According to r2SCAN meta-GGA, an O atom (bonded to 2 In and 1 Ga; 2.96 Å from the defect) at interstitial H (charge -1; as a hydroxyl; nearest metals Zn at 2.4 Å, In at 2.5 Å, Zn at 2.7 Å, In at 2.8 Å and In at 3.0 Å) in a-InGaZnO (In:Ga:Zn = 4:1:1) (remark: not checked against measurements; a learned potential made the glass; it may ionize in a larger cell; metals trap two of the electrons, and in HSE06 such forms are almost never as stable as charge +1; without the cell's charged background, about 0.2 eV higher per unit of positive charge; with the core hole its sign may differ) has an O 1s BE shift (initial state only) vs. mean O BE of the defect-free film of -0.27 eV and an initial-state ΔBE(O 1s) vs. the same atom without the defect of 0.06 eV.

At the r2SCAN meta-GGA level, an O atom (bonded to 3 In and 1 Ga; 3.23 Å from the defect) at an O vacancy with one H 2.3 Å away (charge -1; as H on metal; the missing O was bonded to 3 In and 1 Ga; the metals nearest to the vacant site are In at 1.9 Å, In at 1.9 Å, Ga at 2.1 Å, In at 2.6 Å and Ga at 3.6 Å) in InGaZnO4 in the amorphous state (remark: not checked against measurements; a learned potential made the glass; it may ionize in a larger cell; metals trap two of the electrons, and in HSE06 such forms are almost never as stable as charge +1; without the cell's charged background, about 0.2 eV higher per unit of positive charge; with the core hole its sign may differ) shows an O 1s BE shift (initial state only) vs. mean O BE of the defect-free film of -0.35 eV and an initial-state ΔBE(O 1s) vs. the same atom without the defect of -0.17 eV.

At the r2SCAN meta-GGA level, an O atom (bonded to 2 In and 1 Ga; 3.30 Å from the defect) at an O vacancy (charge 0; the missing O was bonded to 2 In and 1 Ga; nearest metals In at 1.7 Å, In at 1.9 Å, Ga at 2.6 Å, Ga at 3.1 Å and Ga at 3.4 Å) in amorphous In-Ga-Zn oxide (In:Ga:Zn = 3:2:1) (remark: not checked against measurements; a learned potential made the glass; with the core hole its sign may differ) shows an O 1s BE shift (initial state only) vs. mean O BE of the defect-free film of -0.39 eV and an initial-state ΔBE(O 1s) vs. the same atom without the defect of -0.24 eV.

According to r2SCAN meta-GGA, an O atom (bonded to 1 In, 1 Ga and 2 Zn; 2.90 Å from the defect) at interstitial H (charge -1; as H on metal; nearest metals Zn at 1.7 Å, In at 1.9 Å, Zn at 2.9 Å, Zn at 3.4 Å and Ga at 3.5 Å) in a-InGaZnO (In:Ga:Zn = 2:1:3) (remark: not checked against measurements; a learned potential made the glass; usually not the lowest form at this charge; includes a lasting rearrangement of the glass; without the cell's charged background, about 0.2 eV higher per unit of positive charge; with the core hole its sign may differ) has an O 1s BE shift (initial state only) vs. mean O BE of the defect-free film of 0.72 eV and an initial-state ΔBE(O 1s) vs. the same atom without the defect of 0.09 eV.

According to r2SCAN meta-GGA, an O atom (neighbours Ga at 1.82 Å (which has 4 O), Ga at 1.83 Å (4 O), In at 2.55 Å (5 O); 2.4 Å from the defect) at interstitial H (charge -1; as H on metal; nearest metals Ga at 1.8 Å, In at 2.0 Å, In at 2.1 Å, Ga at 3.0 Å and Ga at 3.6 Å) in In-Ga-O in the amorphous phase (In:Ga at. ratio 1:2) (remark: not checked against measurements; a learned potential made the glass; usually not the lowest form at this charge; without the cell's charged background, about 0.2 eV higher per unit of positive charge; with the core hole its sign may differ) has an O 1s BE shift (initial state only) vs. mean O BE of the defect-free film of -0.57 eV and an initial-state ΔBE(O 1s) vs. the same atom without the defect of -0.50 eV.

According to r2SCAN meta-GGA, an O atom (bonded to 1 Ga and 2 Zn; 3.07 Å from the defect) at an O vacancy (charge 0; the missing O was bonded to 2 Ga and 1 Zn; nearest metals Ga at 1.4 Å, Zn at 1.9 Å, Ga at 2.0 Å, Ga at 3.3 Å and Ga at 3.4 Å) in Ga-Zn-O in the amorphous phase (Ga:Zn at. ratio 1:1) (remark: not checked against measurements; a learned potential made the glass; with the core hole its sign may differ) has an O 1s BE shift (initial state only) vs. mean O BE of the defect-free film of -0.59 eV and an initial-state ΔBE(O 1s) vs. the same atom without the defect of -0.03 eV.

At the r2SCAN meta-GGA level, an O atom (bonded to 3 Ga; 2.85 Å from the defect) at interstitial H (charge -1; as H on metal; nearest metals Zn at 1.6 Å, Ga at 1.9 Å, Ga at 2.9 Å, Ga at 2.9 Å and Ga at 3.0 Å) in Ga-Zn-O in the amorphous phase (Ga:Zn at. ratio 2:1) (remark: not checked against measurements; a learned potential made the glass; usually not the lowest form at this charge; without the cell's charged background, about 0.2 eV higher per unit of positive charge; with the core hole its sign may differ) shows an O 1s BE shift (initial state only) vs. mean O BE of the defect-free film of -0.17 eV and an initial-state ΔBE(O 1s) vs. the same atom without the defect of -0.21 eV.

At the r2SCAN meta-GGA level, an O atom (bonded to 2 Ga and 2 Zn; 2.86 Å from the defect) at an O vacancy holding one H (charge +1; as H on metal; the missing O was bonded to 3 In and 1 Zn; nearest metals Zn at 1.9 Å, In at 2.1 Å, In at 2.2 Å, In at 2.8 Å and Zn at 3.0 Å) in a-InGaZnO (In:Ga:Zn = 5:1:3) (remark: not checked against measurements; a learned potential made the glass; without the cell's charged background, about 0.2 eV higher per unit of positive charge; with the core hole its sign may differ) shows an O 1s BE shift (initial state only) vs. mean O BE of the defect-free film of 0.41 eV and an initial-state ΔBE(O 1s) vs. the same atom without the defect of 0.01 eV.

At the r2SCAN meta-GGA level, an O atom (bonded to 2 In and 2 Zn; 3.29 Å from the defect) at an O vacancy holding one H (charge +1; as H on metal; the missing O was bonded to 2 In and 2 Zn; nearest metals Zn at 1.9 Å, In at 2.2 Å, In at 2.4 Å, Zn at 2.7 Å and Zn at 3.6 Å) in In-Zn-O in the amorphous phase (In:Zn at. ratio 1:5) (remark: not checked against measurements; a learned potential made the glass; without the cell's charged background, about 0.2 eV higher per unit of positive charge; with the core hole its sign may differ) shows an O 1s BE shift (initial state only) vs. mean O BE of the defect-free film of 0.29 eV and an initial-state ΔBE(O 1s) vs. the same atom without the defect of 0.13 eV.

At the r2SCAN meta-GGA level, an O atom (bonded to 2 Ga and 1 Zn; 3.10 Å from the defect) at an O vacancy (charge +2; the missing O was bonded to 2 Ga and 2 Zn; nearest metals Ga at 2.2 Å, Ga at 2.4 Å, Zn at 2.5 Å, Zn at 2.8 Å and Ga at 3.4 Å) in Ga-Zn-O in the amorphous phase (Ga:Zn at. ratio 5:1) (remark: not checked against measurements; a learned potential made the glass; without the cell's charged background, about 0.2 eV higher per unit of positive charge; with the core hole its sign may differ) shows an O 1s BE shift (initial state only) vs. mean O BE of the defect-free film of 0.22 eV and an initial-state ΔBE(O 1s) vs. the same atom without the defect of 0.32 eV.

According to r2SCAN meta-GGA, an O atom (bonded to 2 In and 1 Ga; 3.99 Å from the defect) at an O vacancy with one H 4.1 Å away (charge -1; as H on metal; the missing O was bonded to 1 In and 2 Ga; the metals nearest to the vacant site are In at 1.6 Å, In at 1.6 Å, In at 2.9 Å, In at 3.2 Å and Ga at 3.5 Å) in amorphous In-Ga oxide (In:Ga = 2:1) (remark: not checked against measurements; a learned potential made the glass; metals trap two of the electrons, and in HSE06 such forms are almost never as stable as charge +1; without the cell's charged background, about 0.2 eV higher per unit of positive charge; with the core hole its sign may differ) has an O 1s BE shift (initial state only) vs. mean O BE of the defect-free film of -0.42 eV and an initial-state ΔBE(O 1s) vs. the same atom without the defect of -0.21 eV.

At the r2SCAN meta-GGA level, an O atom (neighbours Ga at 1.83 Å (which has 4 O), Zn at 1.96 Å (4 O), Zn at 1.99 Å (4 O), Zn at 2.44 Å (5 O)) in Ga-Zn-O in the amorphous phase (Ga:Zn at. ratio 1:5) (melt-quench model no. 7, without defects) (remark: not checked against measurements; a learned potential made the glass) shows an O 1s BE shift (initial state only) vs. mean O BE of the defect-free film of -0.13 eV.